With HSE, we obtain for a neutral Fe monovacancy in Mg2Fe3P (R-3m, #166) (24-site supercell) (remark: not the ground state; doubtful: the cells may be in different spin or electronic states, so their differences needn't come from the stated change) an average DOS within approximately ±0.4 eV of the Fermi level of 0.337 states/eV per atom, a near-E_F spin polarization of -19.05 % and a total spin magnetic moment of the cell of 27.78 μ_B.